Simulation summary

With DFT (r2SCAN), we obtain for Mg3Al7Si4O22 (space group Amm2) an Al 3p PDOS per atom integrated over occupied states of 0.7, an occupied Al 3p band centre relative to the VBM of -5.14 eV, a Si 3p PDOS per atom integrated over occupied states of 0.9, an occupied Si 3p band centre relative to the VBM of -5.74 eV, an O 2p PDOS per atom integrated over occupied states of 5.2 and an occupied O 2p band centre relative to the VBM of -3.87 eV.
With DFT (r2SCAN), we obtain for intermetallic NiPt₂Ag (space group P4/mmm) an on-site magnetic moment m_Ni of 1.10 μ_B and an on-site magnetic moment m_Pt of 0.30 μ_B.
Calculations on Ta₂PdS₆ (tantalum palladium sulfide) (space group C2/m) with r2SCAN+rVV10 yield an interband imaginary permittivity ε″ at 0.5 eV of 9.7, an interband imaginary permittivity ε″ at 0.75 eV of 3.5, an interband imaginary permittivity ε″ at 1 eV of 11, an interband imaginary permittivity ε″ at 1.25 eV of 4.4, an interband imaginary permittivity ε″ at 1.5 eV of 4.2 and an interband imaginary permittivity ε″ at 2 eV of 5.4.
With DFT (r2SCAN), we obtain for Sc3RuPd2 (space group P4/mmm) (remark: metallic, and in good metals electrons carry most of the heat) an electronic part of the thermal conductivity at 300 K derived from the electrical resistivity via the W–F law of 76 W/m-K, a B/G of 3.00, a speed of sound (longitudinal) of 5.10 km/s, a transverse elastic wave velocity vt of 2.45 km/s, a mean sound velocity vm of 2.75 km/s, a ΘD of 317 K and a glass limit of κ_lat of 0.83 W/m-K.